Simulation summary

r2SCAN+rVV10//rev-vdW-DF2 predicts that the dissociation Al(C$_2$H$_5$)$_2$(acac)* → Al(C$_2$H$_5$)$_2$* + acac* on the Al/Sc-terminated Al$_3$Sc(111) surface (acac: acetylacetonate) (remark: the same calculation in rev-vdW-DF2 missed its lab check; DFT didn't follow the whole path) has an activation barrier from the adsorbed reactant of 0.50 eV and an energy of the transition state relative to the gas-phase reactant of -1.07 eV.
transition-state theory on r2SCAN+rVV10 gives the reaction Ru(EtCp)2 → C14H17Ru* + H* (by C-H scission; Ru(EtCp)2 = bis(ethylcyclopentadienyl)ruthenium) at a full inhibitor layer of butanal (bound by butanal → C4H7O* + ½ H2; 4.0 per nm²) on bare W(110) (1.48 nm² cell, gas at 10 Pa) (remark: not checked against measurements; with estimated vibrations) a Arrhenius activation energy of the reaction from the adsorbed state (250 °C) of 1.82 eV, a log10 of the prefactor of the reaction from the adsorbed state in s⁻¹ (250 °C) of 12.6, a log10 of the rate constant of the reaction from the adsorbed state in s⁻¹ (250 °C) of -4.9, a log10 of the reverse rate constant in s⁻¹ (250 °C) of 5.2 and a log10 of the reaction probability per collision (250 °C) of -17.7.
ωB97X-D3(BJ) gives gaseous AlMe(NEt2)⁺ (singlet, cation of: (diethylamido)(methyl)aluminium) a Hirshfeld charge on the Al atom of 0.76 e, a Hirshfeld charge on the methyl ligand of 0.00 e and a Hirshfeld charge on the diethylamido ligand of 0.25 e.
ωB97X-D3(BJ) predicts that the product complex of the gas-phase ligand exchange Al(CH3)2Cl + Al(C2H5)3 → Al(C2H5)(CH3)Cl + Al(C2H5)2(CH3) (singlet) has a Al-C distance (longer bond that the reaction forms) of 2.12 Å and a Al-C Mayer bond order (longer bond that the reaction forms) of 0.62.
LAK on r2SCAN geometries gives an O atom (neighbours Zn at 1.99 Å (which has 5 O), Zn at 2.03 Å (5 O), Zn at 2.06 Å (4 O), In at 2.19 Å (4 O); 3.07 Å from the defect) at an O vacancy holding one H (charge 0; as H on metal; the missing O was bonded to 1 In, 1 Ga and 1 Zn; nearest metals Ga at 2.0 Å, In at 2.0 Å, Zn at 2.1 Å, Zn at 2.8 Å and Ga at 3.0 Å) in amorphous phase of InGaZnO$_4$ (3 K/ps quench) (remark: not checked against measurements; a learned potential made the glass; it may ionize in a larger cell; this form is never the stable one in HSE06) an isotropic ¹⁷O hyperfine coupling of -68.8 MHz, a principal ¹⁷O hyperfine value (smallest in size) of -59.2 MHz, a principal ¹⁷O hyperfine value (middle in size) of -59.8 MHz and a principal ¹⁷O hyperfine value (largest in size) of -87.3 MHz.
ωB97X-D3(BJ) predicts that the gas-phase oxidative addition Rh(acac) + N2H4 → Rh(acac)(NH2)2 (acac: acetylacetonate) has a N-N distance (reacting bond in the second reactant) of 1.42 Å, a N-N Mayer bond order (reacting bond in the second reactant) of 1.08 and a Hirshfeld charge on the N at the reaction site in the second reactant of -0.23 e.
rev-vdW-DF2//r2SCAN+rVV10 predicts that an initially uncovered monoclinic-phase HfO$_2$ (-111) facet following adsorption of 5.3 HF per square nanometre (in-plane supercell area: 1.31 nm2) (remark: a rebuilt layer, which a real surface needn't reach) has a shift of the vacuum level from the unmodified surface (against the potential deep in the slab) of -0.08 eV.
r2SCAN+rVV10 predicts that the reaction Si3H8(g) → SiH(SiH3)2* + H* (dissociative adsorption) at two neighbouring rebonded atoms at a step's foot (bare Si and bare Si) on clean Si(001)-2×1 with rebonded SB steps (4.73 nm² cell) (remark: this method missed its lab check on barriers; a structure isn't fully relaxed; other bonds change too; the steps were kept buckled, though a level form with spins is lower in some methods) has a reverse barrier of 2.16 eV.
PBE0-D3(BJ)/SMD//B3LYP-D4 with no outer waters predicts that the aqueous conversion of [Al(C3H2O4)(OH)(H2O)3] (octahedral, singlet, ligand bound by 2 carboxyl O) to [Al(C3H2O4)(OH)(H2O)2] (trigonal bipyramidal, singlet, ligand bound by 2 carboxyl O) (balanced by liquid water; ligand, in any protonation state: malonate) (remark: not checked against measurements) has a standard Gibbs energy change at 25 °C of 3.6 kJ/mol.
r2SCAN predicts that an O atom (bonded to 3 Ga; 3.17 Å from the defect) at an O vacancy holding one H (charge -1; as H on metal; the missing O was bonded to 3 Ga; nearest metals Ga at 1.7 Å, Ga at 1.9 Å, Ga at 2.3 Å, Ga at 3.4 Å and Ga at 3.6 Å) in a-Ga$_2$O$_3$ (remark: such values missed their lab check; a learned potential made the glass; metals trap two of the electrons, and in HSE06 such forms are almost never as stable as charge +1) has a quadrupole coupling C_Q of ¹⁷O of 5.50 MHz and a field-gradient asymmetry η of 0.40.
r2SCAN+rVV10 gives a surface Ru atom (bonded to H, O and 9 Ru, and to Ge of the adsorbate; 1.0 Å below the adsorbate-free surface's top heavy atom) beside reacted GeH4 (split into GeH3 (on Ru) and H (on Ru)) on Ru(0001)-p(2×2)-O (θ = 1/4, hcp sites) (adsorbate coverage of 0.99 per nm²) (remark: other products may be lower) a bond length Ru-H of 1.77 Å, a bond length Ru-O of 2.06 Å, a shortest bond length Ru-Ru of 2.61 Å, a longest bond length Ru-Ru of 2.85 Å and a bond length Ru-Ge (to the adsorbate) of 2.50 Å.
ωB97X-D3(BJ) gives gaseous SeCl2⁻ (doublet, anion of: selenium dichloride) a zero-point energy of 0.034 eV.
r2SCAN+rVV10 gives anatase-phase TiO$_2$ with 1 Sc substituted for Ti and 1 H inserted interstitially in a cell of 8 formula units (lowest-energy configuration found, zero stress, space group Cm, ideal anatase axes with a ≤ b) (remark: not checked against measurements; from finite fields, so perhaps 2-3% low) an optical permittivity along a of 5.81, an optical permittivity along b of 5.46 and an optical permittivity along c of 5.33.
ωB97M-V//ωB97X-D3(BJ) predicts that gaseous Ru(OMe)2 (name: dimethoxoruthenium) has a Ru 5s share of the extra electron's orbital in the relaxed anion of 49 %, a Ru 4d share of the extra electron's orbital in the relaxed anion of 47 % and a root-mean-square radius of the extra electron's orbital in the relaxed anion of 1.8 Å.
r2SCAN predicts that an O atom (bonded to 3 In and 1 Ga; 2.94 Å from the defect) at an O vacancy holding two H (charge +2; as one H on metal and a hydroxyl; the missing O was bonded to 3 In; nearest metals In at 2.0 Å, In at 2.2 Å, In at 2.2 Å, Ga at 3.0 Å and Zn at 3.1 Å) in In-Ga-Zn oxide (amorphous, 4:2:3 metal atomic ratio) (remark: such values missed their lab check; a learned potential made the glass) has a quadrupole coupling C_Q of ¹⁷O of 2.48 MHz and a field-gradient asymmetry η of 0.34.
r2SCAN+rVV10 gives the etch step (*N)SiF3 + H2O(g) → *NH + SiF3(OH)(g) (H2O breaking the last Si-N back bond; once the site has reacted with 2 HF) on β-Si$_3$N$_4$(0001) surface with 6.0 OH groups and 6.0 NH groups per nm² (lateral cell size: 1.50 nm²) (remark: the surface is metastable, as it has a lower form) a change in the cell's outward dipole (after the step, with any gaseous product gone, from the surface before the step) of 0.24 e Å.
DD-r2SCAN gives a Cu$_\text{In}$ center in bixbyite indium(III) oxide (In sublattice position coordinated by 6 O atoms, mean separation 2.18 Å, total spin magnetization 2 μB (charge state 0), 1 μB (charge state -1), metastable state of the -1 defect) a mass-weighted displacement ΔQ between the charge states (0/-1) of 2.25 amu^½ Å and a largest displacement of an atom between the charge states (0/-1) of 0.24 Å.
r2SCAN predicts that P at the Σ19 (116)[1-10] STGB in bcc Mo (one impurity atom per 0.61 nm²) (remark: not checked against measurements) has a free-surface segregation energy from a substitutional site in bulk Mo (negative if bound) (solute at its most stable site on either fracture surface) of -3.38 eV.
HSE06 on r2SCAN geometries gives an O atom (bonded to 1 Ga and 2 Zn at 1.83 to 1.96 Å) in In-Ga-Zn oxide (amorphous, 1:3:6 metal atomic ratio) (melt-quench model no. 2, without defects) (remark: such values missed their lab check; a learned potential made the glass) a quadrupole coupling C_Q of ¹⁷O of 3.79 MHz.
ωB97X-D3(BJ) gives the reaction YCl$_3$(g) + Si$_2$H$_6$(g) → Y(SiH$_3$)Cl$_2$(g) + SiH$_3$Cl(g) a Y-Si distance (new bond in the first product) of 2.86 Å, a Y-Si Mayer bond order (new bond in the first product) of 0.88, a Hirshfeld charge on the Y in the first product of 0.83 e, a Si-Cl distance (new bond in the second product) of 2.05 Å, a Si-Cl Mayer bond order (new bond in the second product) of 1.13 and a Hirshfeld charge on the Si in the second product of 0.34 e.
PBEsol on r2SCAN+rVV10 geometries gives TiO$_2$ in its rutile form ((001) film strained 25% of the way to the lattice of MoO2, space group I212121, the ideal rutile cell's axes a ≤ b) (remark: not checked against measurements; its symmetry isn't settled) a mean Born effective charge of Ti along a of 5.95 e, a mean Born effective charge of Ti along b of 5.95 e, a mean Born effective charge of Ti along c of 7.62 e, a mean Born effective charge of O along a of -2.98 e, a mean Born effective charge of O along b of -2.98 e and a mean Born effective charge of O along c of -3.81 e.
PBEsol gives wurtzite-structure ZnO with 8.33% of its cation sites occupied by Be ((0001) film, biaxial strain ε = +1%, one Zn$_{44}$Be$_4$O$_{48}$ quasirandom cell, no domain walls) (remark: not checked against measurements) a piezoelectric constant e33 of 1.34 C/m², a piezoelectric constant e31 of -0.54 C/m², a piezoelectric constant e15 of -0.44 C/m² and a piezoelectric constant e31,f of a clamped film of -1.22 C/m².
LAK on r2SCAN geometries predicts that an In atom (bonded to 4 O; 3.37 Å from the defect) at interstitial H (charge -1; as H on metal; nearest metals In at 1.8 Å, Ga at 2.3 Å, Ga at 2.9 Å, In at 3.0 Å and Ga at 3.2 Å) in amorphous In-Ga oxide (In:Ga = 1:1) (remark: such values missed their lab check, which had only other elements; a learned potential made the glass; usually not the lowest form at this charge) has a quadrupole coupling C_Q of ¹¹⁵In of -331 MHz.
HSE06-D3(BJ)//r2SCAN+rVV10 gives the ligand transfer F* + AlCl(CH3)2 → CH3* + AlFCl(CH3), which hands CH3 to the added Hf atom (originally bonded to 6 F) on HfF$_4$(100) carrying one additional HfF$_4$ formula unit (in-plane supercell area: 1.52 nm2) (remark: r2SCAN+rVV10 missed its lab check on barriers; a higher saddle may lie on the way; the barrier may be largely the molecule's release from another site) an activation barrier (from the adsorbed state) of 1.04 eV, a transition-state energy (relative to the separated reactants) of -0.76 eV, a reverse barrier (from the adsorbed products) of 0.39 eV and an overall barrier (largest rise from any state to a later one, desorption included) of 2.14 eV.
harmonic transition-state theory on RPBE//rev-vdW-DF2 gives the surface reaction TaNCl$_2$(ads) → TaCl$_2$(ads) + N(ads) on ε-TaN(10-11) with N termination (remark: the saddle has no imaginary mode on a rigid slab) a log10 of the forward rate constant in s⁻¹ (200 °C) of -4.0, a log10 of the forward rate constant in s⁻¹ (300 °C) of -1.1, a log10 of the forward rate constant in s⁻¹ (400 °C) of 1.0 and a log10 of the backward rate constant in s⁻¹ (300 °C, per site at unit coverages) of 7.8.
rev-vdW-DF2 on r2SCAN+rVV10 geometries predicts that one Pt atom on an unsupported 1H-MoS$_2$ monolayer in which a single Mo is replaced with Nb (remark: not checked against measurements) has a barrier to pass through the sheet from where it lands of 3.96 eV.
rev-vdW-DF2 predicts that the CH$_3$CHCH adsorbate on the Hf/N-terminated HfN(100) facet (remark: the program warned about an electronic state) has a shortest bond from adsorbate C to surface Hf of 2.28 Å, a longest C-H bond length within the adsorbate of 1.11 Å and a longest C-C bond length within the adsorbate of 1.51 Å.
transition-state theory on r2SCAN+rVV10 predicts that the reaction O-Si(SiCl3)Cl2* + H2O → O-Si(SiCl3)Cl(OH)* + HCl (co-reactant's ligand exchange; following O-H* + Si2Cl6 → O-Si(SiCl3)Cl2* + HCl; the grafted Si is bonded to one O of the surface; SiCl3 = trichlorosilyl) on a-SiO$_2$ with 4.1 OH/nm² (1.45 nm² simulation cell) (remark: this method missed its lab check on barriers; a higher saddle may lie on the way; one patch of a glass that a learned potential made) has a log10 of the rate constant of crossing the barrier in s⁻¹ (from the adsorbed state, 300 °C) of 6.8 and a log10 of the rate constant of crossing the barrier in s⁻¹ (from the adsorbed state, 400 °C) of 7.4.
r2SCAN gives Si-for-Ir substitution at the Σ5 (310)[001] symmetric tilt grain boundary in IrAl of CsCl type (solute at the Ir site with the most free volume, 1 atom per 0.85 nm²) (remark: not checked against measurements; the solute relaxes over 1 Å off that site) a segregation energy from a substitutional site in bulk IrAl (negative if bound) of -2.59 eV.
r2SCAN + harmonic transition-state theory gives an O vacancy near the interface of orthorhombic Hf0.5Zr0.5O2(100) on amorphous SiO2 (5.0 Å into the amorphous SiO2 from interface 1, total charge 0, reaction: Si-Si + H2O → Si-OH + H-Si) (remark: one path at one site in one model; may include a change elsewhere in the stack; the start differs between HSE06 and r2SCAN; only H's modes are counted, with one too many at the saddle; no tunnelling; not checked against measurements) a kinetic isotope effect on the forward rate, hydrogen over deuterium (at 125 °C) of 1.7 and a kinetic isotope effect on the forward rate, hydrogen over deuterium (at 400 °C) of 1.4.
CCSD(T) with measured sublimation enthalpies gives the reaction Rh(acac)(CO)2(g) + 3 NH3(g) → Rh(s) + 3 HCN(g) + 4 CO(g) + 13/2 H2(g) (acac: acetylacetonate) a reaction enthalpy at 298 K of 7.53 eV.
G0W0@r2SCAN + r2SCAN relaxation energies predicts that a P$_\text{Si}$ center in orthorhombic disilicon dinitride oxide (Si$_2$ON$_2$) (Cmc2$_1$) (remark: the host's gap may be too narrow; not converged with the cell's size; not checked against measurements) has a transition level above valence band (+1/-1) of 5.26 eV.